tungsten gallium selenide (WGaSe₄) (space group C2/m) by DFT (LDA) → formation energy -0.34 eV/atom
ordered AgAl₀.₅Ga₀.₅Se₂ (space group Pc) by r2SCAN+SOC (remark: doubtful: it includes the strain energy of another functional's geometry) → formation energy -0.63 eV/atom
AuInSb (space group F-43m) by DFT-HSE06 (remark: doubtful: it includes the strain energy of another functional's geometry) → formation energy -0.07 eV/atom
SbP₃S₆ (space group Pmc2₁) by TM (remark: doubtful: it includes the strain energy of another functional's geometry) → formation energy -0.14 eV/atom
Mg-Hf-Ir compound MgHf₂Ir₃ (space group P4/mmm) by DFT-r2SCAN → formation energy -0.88 eV/atom
Mg2Cd3Te5 (space group R3m) by PBEsol+D3 (remark: doubtful: it includes the strain energy of another functional's geometry) → formation energy -0.48 eV/atom
CaLaAsSe (space group R3m) by BEEF-vdW (remark: doubtful: it includes the strain energy of another functional's geometry) → formation energy -1.76 eV/atom
ordered In₀.₂₅Ga₀.₇₅P₀.₂₅As₀.₇₅ (space group R3m) by DFT-HSE06 → formation energy -0.41 eV/atom
Ti-Nb compound Ti₅Nb (space group Amm2) by r2SCAN+D3(BJ)-ATM (remark: doubtful: it includes the strain energy of another functional's geometry) → formation energy 0.06 eV/atom
Sb3AsN4O4 (space group P1) by DFT (LDA) (remark: doubtful: it includes the strain energy of another functional's geometry) → formation energy -0.24 eV/atom
indium niobium oxide (InNbO₃) (space group R3̄), atomically thin sheet, 1 layer by SevenNet-0 (machine-learned potential) (remark: doubtful: it includes the strain energy of another functional's geometry) → formation energy -2.05 eV/atom
Co-Ni-Cu compound CoNiCu₂ (space group P3m1) by DFT-r2SCAN (remark: doubtful: it includes the strain energy of another functional's geometry) → formation energy 0.03 eV/atom
hafnium titanium indium nitride (HfTiInN) (space group P3̄m1) by optB88-vdW (remark: doubtful: it includes the strain energy of another functional's geometry) → formation energy -1.17 eV/atom
Sb₄SiSe₄S₄ (space group Imm2) by DFT-PBEsol → formation energy -0.30 eV/atom
V-Cr-Co compound V₂CrCo (space group P4/mmm) by DFT-r2SCAN (remark: doubtful) → formation energy -0.08 eV/atom
Ca-Y-Rh-Sn compound CaYRh₄Sn₂ (space group P6̄m2) by DFT-PBEsol → formation energy -0.61 eV/atom